Relaxed structures from a DFT study of Be on Al's site at the Al core of the 90° Shockley partial in AlAs (F-43m)

They can include metastable forms and reference structures, such as a clean host or a free molecule. Learned potentials proposed many of the starting structures, and made any amorphous part.

The defect in the dipole's cell (Al287As288Be, charge -1), relaxed in r2SCAN:
576
Lattice="19.6482 -19.728 0.0167 22.0094 19.728 -0.0284 0 0 16.0645" pbc="T T T"
As 20.436 -16.854 0.019
Al 22.734 -16.021 0.027
As 15.675 -13.566 0.012
As 22.63 -13.559 0.018
Al 17.999 -12.742 0.016
Al 24.917 -12.692 0.012
As 10.986 -10.271 0.022
As 17.977 -10.275 0.012
As 24.895 -10.244 0.008
Al 20.3 -9.453 0.013
Al 27.204 -9.438 0.003
As 20.345 -6.989 0.011
As 27.229 -6.989 0.011
Al 15.716 -6.167 0.004
Al 22.667 -6.156 0.013
Al 29.542 -6.201 0.029
Al 8.635 -6.098 0.023
As 15.85 -3.703 0
As 22.802 -3.693 0.012
As 29.604 -3.743 0.025
As 8.573 -3.623 0.031
Al 3.827 -2.86 0.02
Al 18.216 -2.884 0.006
Al 25.135 -2.858 0.017
As 18.559 -0.433 0.008
Al 1.115 0.418 0.027
Al 20.9 0.419 0.015
Al 14.302 0.628 0.003
As 35.467 2.821 -0.01
As 7.638 2.892 0.005
As 21.18 2.873 0.004
Al 16.642 3.733 -0.004
Al 23.522 3.711 0.011
Al 37.787 3.694 -0.015
As 30.642 6.126 0.017
As 16.718 6.173 0.002
As 23.63 6.173 0.006
Al 19.028 6.99 0.001
Al 25.967 6.989 0.014
Al 32.984 6.962 0
As 12.149 9.432 0
As 19.054 9.442 0.002
As 26.004 9.459 0.004
Al 14.462 10.199 0.009
Al 21.359 10.281 -0.003
Al 28.333 10.29 0.012
As 14.447 12.629 0.028
As 21.324 12.741 -0.01
As 28.32 12.766 -0.002
Al 16.724 13.484 -0.021
Al 23.632 13.57 -0.01
As 23.525 16.03 -0.02
As 3.465 -0.412 0.094
Al 8.124 0.45 0.102
Al 30.633 3.641 0.06
Al 31.932 -3.027 0.161
As 32.481 -0.621 0.552
As 34.781 -0.626 1.699
Be 11.059 0.687 1.821
As 12.244 -3.611 1.898
As 16.968 -16.853 2.016
Al 19.279 -16.022 2.026
As 19.169 -13.562 2.023
As 26.061 -13.514 2.005
Al 14.468 -12.777 2.022
Al 21.479 -12.736 2.024
As 14.473 -10.288 2.018
As 21.454 -10.275 2.019
As 28.329 -10.257 2.01
Al 16.809 -9.459 2.022
Al 30.64 -9.495 2.021
Al 9.823 -9.414 2.036
Al 23.761 -9.436 2.021
As 30.632 -7.066 2.034
As 16.859 -6.985 2.024
As 23.801 -6.98 2.018
As 9.836 -6.916 2.03
Al 19.2 -6.167 2.02
Al 26.113 -6.154 2.021
Al 12.185 -6.092 1.97
As 5.051 -3.659 2.033
As 19.339 -3.702 2.023
As 26.227 -3.698 2.023
Al 35.142 -3.051 1.981
Al 14.653 -2.87 1.975
Al 21.688 -2.861 2.021
Al 28.55 -2.894 2.049
As 15.075 -0.418 2.024
As 22.038 -0.412 2.01
As 28.858 -0.442 2.019
Al 17.443 0.415 2
Al 24.421 0.417 1.996
Al 39.311 0.418 1.985
As 4.232 2.874 2.014
As 10.909 2.882 1.973
As 17.722 2.865 2.003
As 24.69 2.874 2.005
Al 34.17 3.563 2.003
Al 20.047 3.702 2.007
Al 27.069 3.661 2.028
Al 6.487 3.769 1.99
Al 13.164 3.758 2.036
As 27.137 6.141 2.013
As 34.144 6.072 1.996
As 13.267 6.195 2.006
As 20.16 6.16 2.008
Al 29.484 6.95 2.043
Al 8.702 7.036 1.977
Al 15.579 6.971 2.017
Al 22.478 6.998 2.011
As 15.6 9.413 2.025
As 29.51 9.442 2.018
As 22.517 9.462 2.006
Al 17.896 10.25 2.01
Al 24.838 10.293 2.008
As 17.862 12.703 2.006
As 24.817 12.76 2
Al 20.151 13.55 1.996
Al 27.139 13.601 2.007
As 20.038 16.007 1.982
Al 22.324 16.85 1.984
As 21.996 19.304 1.992
Al 32.947 -6.35 2.068
Al 7.377 -2.778 2.069
Al 4.686 0.433 2.064
As 31.746 2.8 2.087
As 32.919 -3.952 2.152
As 7.096 -0.321 2.194
Al 31.149 0.39 2.308
As 11.693 -0.362 3.685
Al 11.168 -2.757 3.946
As 38.098 -0.42 3.93
Al 35.633 0.339 3.885
As 20.443 -16.853 4.03
Al 22.74 -16.019 4.04
As 15.663 -13.592 4.025
As 22.631 -13.561 4.032
Al 17.988 -12.756 4.028
Al 24.926 -12.721 4.03
As 10.987 -10.289 4.035
As 17.977 -10.288 4.024
As 24.896 -10.268 4.027
Al 20.3 -9.459 4.026
Al 13.311 -9.421 4.021
Al 27.197 -9.445 4.022
As 20.351 -6.996 4.022
As 27.215 -7.002 4.029
As 13.336 -6.927 4.005
Al 22.671 -6.154 4.026
Al 29.523 -6.213 4.041
Al 15.691 -6.131 4.023
Al 8.679 -6.021 4.043
As 36.273 -3.761 4.032
As 15.787 -3.653 4.026
As 22.812 -3.697 4.023
Al 3.8 -2.869 4.029
Al 18.174 -2.868 4.017
Al 25.142 -2.855 4.041
As 3.47 -0.414 4.022
As 18.492 -0.415 4.04
As 25.492 -0.411 4.027
Al 1.136 0.42 4.003
Al 20.867 0.418 4.007
As 35.415 2.81 3.992
As 14.308 2.877 3.995
As 21.183 2.87 4.007
As 7.549 3.026 4.029
Al 16.611 3.695 4.017
Al 23.528 3.702 4.011
Al 37.753 3.662 3.987
Al 9.842 3.813 3.988
As 16.71 6.146 4.021
As 23.637 6.17 4.011
As 9.843 6.25 3.979
Al 32.983 6.938 4.016
Al 12.142 7.025 4.012
Al 19.017 6.976 4.016
Al 25.974 6.994 4.015
As 19.049 9.43 4.013
As 12.146 9.457 4.016
As 26.017 9.47 4.011
Al 14.461 10.215 4.041
Al 21.352 10.272 4.012
Al 28.35 10.311 4.019
As 21.315 12.732 4.004
As 28.357 12.802 4.01
Al 16.712 13.516 4.018
Al 23.622 13.562 4.004
As 23.506 16.02 3.993
Al 18.87 16.865 3.978
As 29.559 -3.783 4.066
As 8.705 -3.502 4.053
Al 31.841 -2.962 4.128
As 32.275 -0.62 4.114
Al 13.969 0.435 4.052
Al 27.879 0.357 4.144
As 28.212 2.83 4.053
Al 30.616 3.594 4.123
As 30.643 6.092 4.067
As 14.444 12.643 4.07
Al 8.031 0.632 4.332
Al 10.343 0.622 5.455
Al 39.297 0.406 5.936
As 16.947 -16.862 6.025
Al 19.265 -16.034 6.035
As 19.163 -13.57 6.037
Al 14.49 -12.753 6.032
Al 21.475 -12.742 6.04
As 14.483 -10.274 6.023
As 21.449 -10.28 6.035
As 28.336 -10.255 6.027
Al 16.815 -9.453 6.027
Al 30.645 -9.473 6.04
Al 9.823 -9.419 6.041
Al 23.756 -9.438 6.032
As 16.862 -6.985 6.016
As 23.796 -6.983 6.034
As 30.643 -7.04 6.049
As 9.837 -6.921 6.043
Al 19.2 -6.168 6.023
Al 26.109 -6.152 6.036
Al 12.18 -6.07 6.026
As 5.007 -3.706 6.03
As 19.331 -3.707 6.013
As 26.229 -3.706 6.048
As 12.234 -3.574 6.028
Al 21.674 -2.868 6.018
Al 35.131 -2.91 6.037
Al 7.316 -2.816 6.045
As 34.882 -0.46 6.031
As 21.992 -0.417 6.003
Al 24.332 0.425 6.004
As 4.208 2.877 6.042
As 17.73 2.858 6.018
As 24.665 2.881 6.023
As 10.966 2.956 5.966
Al 34.229 3.628 6.036
Al 20.051 3.691 6.016
Al 27.034 3.696 6.034
Al 13.245 3.752 6.009
As 34.178 6.116 6.022
As 13.282 6.196 6.007
As 20.164 6.153 6.02
As 27.121 6.166 6.03
Al 8.703 7.032 5.997
Al 15.588 6.98 6.032
Al 22.481 6.987 6.019
As 15.608 9.421 6.045
As 22.514 9.449 6.017
As 29.505 9.452 6.031
Al 17.906 10.248 6.022
Al 24.833 10.274 6.018
As 17.874 12.695 6.014
As 24.799 12.737 6.01
Al 20.156 13.56 6.009
Al 27.118 13.566 6.012
As 20.04 16.02 5.988
Al 22.328 16.859 5.999
As 22.021 19.319 5.985
As 26.055 -13.511 6.054
Al 32.944 -6.262 6.089
As 32.91 -3.836 6.143
Al 14.642 -2.803 6.057
Al 28.528 -2.804 6.058
As 29.112 -0.452 6.076
As 6.741 -0.419 6.144
Al 4.473 0.415 6.085
Al 17.333 0.416 6.058
As 31.897 2.758 6.134
Al 6.472 3.769 6.058
Al 29.47 6.966 6.052
As 14.939 -0.35 6.154
Al 32.461 0.318 6.293
As 10.213 -0.409 7.727
Al 27.783 0.371 7.898
Al 36.017 0.402 7.946
As 20.428 -16.856 8.049
As 15.676 -13.562 8.044
Al 18 -12.741 8.046
Al 24.913 -12.692 8.048
As 17.975 -10.276 8.04
As 24.894 -10.245 8.043
Al 20.298 -9.454 8.042
Al 13.313 -9.443 8.032
Al 27.202 -9.435 8.034
As 13.359 -6.962 8.011
As 20.338 -6.992 8.037
As 27.227 -6.989 8.043
Al 15.71 -6.16 8.027
Al 22.658 -6.157 8.037
As 36.291 -3.796 8.014
As 15.842 -3.7 8.014
As 22.778 -3.699 8.035
Al 3.817 -2.864 8.049
Al 18.204 -2.878 8.025
Al 25.101 -2.855 8.026
Al 10.833 -2.791 7.951
As 18.559 -0.433 7.998
As 25.413 -0.407 8.023
As 38.321 -0.435 8.012
Al 20.883 0.42 8.006
As 28.182 2.835 8.037
As 35.473 2.832 8.041
As 7.62 2.88 8.03
As 21.185 2.872 8.026
As 14.396 3.015 8.021
Al 23.522 3.708 8.029
Al 37.79 3.701 8.02
Al 9.866 3.787 7.974
Al 16.681 3.76 8.029
As 9.844 6.227 7.996
As 16.751 6.198 8.035
As 23.628 6.17 8.032
Al 32.97 6.943 8.025
Al 12.149 7.006 8.014
Al 19.049 7.005 8.03
Al 25.962 6.987 8.039
As 12.15 9.44 8.019
As 19.066 9.454 8.031
As 25.995 9.453 8.032
Al 21.367 10.285 8.025
Al 28.325 10.272 8.04
As 21.326 12.743 8.017
As 28.299 12.74 8.027
Al 16.723 13.492 8.022
Al 23.632 13.568 8.019
As 23.519 16.027 8.008
Al 18.894 16.829 8.012
Al 22.722 -16.022 8.059
As 22.627 -13.56 8.051
As 10.98 -10.285 8.052
Al 29.537 -6.197 8.055
Al 8.608 -6.133 8.053
As 29.59 -3.75 8.061
As 8.518 -3.675 8.06
As 3.453 -0.416 8.132
Al 1.114 0.416 8.059
Al 7.924 0.405 8.108
Al 30.59 3.578 8.09
As 30.634 6.082 8.055
Al 14.455 10.231 8.05
As 14.433 12.67 8.082
Al 31.904 -3.024 8.215
Al 13.947 0.619 8.271
As 32.415 -0.616 8.685
Al 11.637 0.623 9.423
As 34.729 -0.614 9.765
As 12.256 -3.58 9.901
As 16.983 -16.846 10.048
As 26.06 -13.526 10.038
As 14.468 -10.287 10.047
As 28.331 -10.262 10.036
Al 16.806 -9.462 10.048
Al 30.648 -9.509 10.043
As 30.642 -7.083 10.048
As 16.853 -6.991 10.045
As 23.786 -6.985 10.047
Al 19.191 -6.171 10.046
Al 26.097 -6.168 10.046
Al 12.188 -6.071 9.991
As 19.322 -3.707 10.045
As 26.184 -3.712 10.041
Al 35.146 -3.034 10.025
Al 21.663 -2.864 10.042
Al 14.696 -2.833 10.006
As 28.755 -0.455 9.984
As 15.273 -0.436 10.046
As 21.966 -0.411 10.035
Al 17.544 0.406 10.041
Al 24.302 0.438 10.016
Al 39.373 0.432 10.023
As 4.223 2.868 10.046
As 10.958 2.949 9.971
As 17.764 2.864 10.033
As 24.665 2.886 10.046
Al 34.179 3.571 10.036
Al 20.068 3.704 10.04
Al 27.041 3.685 10.046
Al 6.482 3.753 10.015
Al 13.221 3.812 9.996
As 34.135 6.075 10.031
As 13.29 6.243 10.036
As 20.175 6.162 10.039
Al 8.701 7.032 9.998
Al 15.601 6.994 10.039
Al 22.487 7.001 10.041
As 29.51 9.44 10.048
As 22.521 9.463 10.036
Al 17.91 10.255 10.041
Al 24.839 10.292 10.039
As 17.876 12.704 10.036
As 24.814 12.757 10.031
Al 20.165 13.548 10.03
Al 27.135 13.593 10.037
As 20.058 16.004 10.017
Al 22.342 16.849 10.022
As 22.043 19.306 10.05
Al 19.291 -16.017 10.061
As 19.172 -13.558 10.055
Al 14.465 -12.774 10.051
Al 21.482 -12.736 10.058
As 21.449 -10.276 10.05
Al 9.823 -9.413 10.063
Al 23.755 -9.44 10.053
As 9.841 -6.915 10.057
Al 32.937 -6.303 10.133
As 5.04 -3.67 10.063
Al 28.498 -2.915 10.052
Al 7.363 -2.794 10.103
Al 4.663 0.425 10.117
As 27.125 6.158 10.051
Al 29.479 6.947 10.066
As 15.614 9.432 10.051
As 31.74 2.764 10.151
As 32.893 -3.876 10.251
As 7.048 -0.343 10.261
Al 31.019 0.386 10.427
As 11.786 -0.379 11.744
As 38.141 -0.423 11.946
Al 35.75 0.407 11.864
Al 13.31 -9.413 12.049
As 13.334 -6.918 12.031
As 29.48 -3.915 12.044
As 15.807 -3.681 12.048
Al 25.101 -2.87 12.048
Al 11.201 -2.763 11.97
As 25.37 -0.413 12.041
Al 14.083 0.407 11.982
Al 27.688 0.407 11.974
As 14.318 2.871 11.985
As 35.451 2.853 12.02
As 7.562 2.997 12.049
Al 16.62 3.69 12.024
Al 37.79 3.693 12.016
Al 9.841 3.814 11.984
As 16.721 6.142 12.042
As 9.846 6.251 12
Al 12.145 7.031 12.036
Al 19.026 6.973 12.044
Al 32.98 6.952 12.045
As 19.057 9.427 12.044
As 26.018 9.481 12.047
Al 21.359 10.271 12.045
Al 28.352 10.319 12.047
As 21.327 12.73 12.038
As 28.363 12.809 12.039
Al 16.726 13.502 12.047
Al 23.632 13.562 12.039
As 23.521 16.021 12.031
Al 18.889 16.851 12.007
As 20.452 -16.853 12.069
Al 22.75 -16.025 12.078
As 15.672 -13.57 12.055
As 22.63 -13.568 12.067
Al 17.998 -12.746 12.059
Al 24.924 -12.736 12.061
As 10.985 -10.279 12.068
As 17.976 -10.281 12.055
As 24.882 -10.286 12.058
Al 20.298 -9.458 12.057
Al 27.185 -9.482 12.051
As 20.34 -6.995 12.053
As 27.182 -7.047 12.055
Al 29.5 -6.329 12.056
Al 22.658 -6.159 12.054
Al 15.698 -6.148 12.052
Al 8.688 -6.016 12.068
As 36.293 -3.773 12.051
As 22.779 -3.7 12.051
As 8.724 -3.497 12.078
Al 3.815 -2.869 12.068
Al 18.19 -2.874 12.054
As 3.509 -0.413 12.106
As 18.581 -0.43 12.083
Al 1.173 0.425 12.065
Al 20.908 0.424 12.073
As 28.193 2.841 12.076
As 21.189 2.878 12.056
Al 23.524 3.719 12.053
As 30.636 6.105 12.1
As 23.637 6.183 12.052
Al 25.972 7.008 12.053
As 12.147 9.461 12.05
Al 14.465 10.208 12.066
As 14.455 12.637 12.097
Al 31.702 -3.049 12.248
Al 30.612 3.614 12.152
Al 8.086 0.607 12.358
As 31.174 -0.63 12.754
Al 10.413 0.644 13.49
As 28.894 -0.609 13.847
As 34.844 -0.484 13.894
Al 28.474 -3.029 14.049
Al 35.131 -2.946 14.037
Al 39.311 0.417 13.971
As 10.948 2.993 13.981
Al 13.223 3.759 13.963
As 13.282 6.198 14.034
Al 8.71 7.02 14.027
Al 15.591 6.97 14.046
As 17.884 12.686 14.044
As 24.811 12.746 14.048
Al 20.164 13.555 14.04
Al 27.133 13.578 14.046
As 20.053 16.016 14.02
Al 22.339 16.858 14.033
As 22.025 19.317 14.019
As 16.959 -16.855 14.056
Al 19.277 -16.029 14.071
As 19.163 -13.567 14.071
As 26.063 -13.52 14.084
Al 14.506 -12.733 14.064
Al 21.475 -12.744 14.073
As 14.488 -10.258 14.054
As 21.442 -10.284 14.068
As 28.335 -10.267 14.061
Al 23.748 -9.452 14.063
Al 30.646 -9.493 14.08
Al 9.826 -9.408 14.076
Al 16.823 -9.45 14.063
As 30.64 -7.06 14.087
As 16.867 -6.984 14.055
As 23.775 -6.998 14.064
As 9.842 -6.91 14.075
Al 32.948 -6.305 14.112
Al 19.204 -6.169 14.063
Al 26.087 -6.199 14.066
Al 12.187 -6.07 14.062
As 5.034 -3.692 14.068
As 19.34 -3.708 14.058
As 26.157 -3.75 14.065
As 12.243 -3.575 14.07
Al 14.662 -2.877 14.078
Al 21.683 -2.866 14.067
Al 7.351 -2.813 14.08
As 15.071 -0.425 14.061
As 22.015 -0.416 14.079
Al 17.451 0.417 14.071
Al 24.343 0.441 14.072
As 4.232 2.876 14.079
As 17.72 2.866 14.052
As 24.663 2.892 14.065
Al 20.049 3.699 14.059
Al 27.026 3.703 14.063
Al 34.269 3.684 14.064
Al 6.497 3.761 14.08
As 20.161 6.158 14.058
As 27.123 6.172 14.065
As 34.19 6.155 14.05
Al 22.48 6.994 14.06
Al 29.468 6.987 14.083
As 15.614 9.406 14.066
As 22.517 9.456 14.056
As 29.505 9.47 14.063
Al 17.91 10.239 14.05
Al 24.837 10.283 14.056
As 32.916 -3.873 14.167
As 6.864 -0.403 14.241
Al 4.558 0.422 14.154
As 31.937 2.828 14.16
Al 32.614 0.436 14.399
As 10.621 -0.263 15.907
Al 35.958 0.38 15.884
As 13.364 -6.961 16.049
As 36.289 -3.8 16.027
Al 10.9 -2.731 16.022
As 25.556 -0.411 16.014
As 38.275 -0.436 16.005
Al 27.953 0.415 16.015
As 28.235 2.863 16.043
As 14.288 3.015 16.045
Al 9.878 3.794 16.027
As 9.848 6.229 16.038
Al 18.89 16.829 16.029
Al 13.321 -9.439 16.069
Al 12.148 6.998 16.05
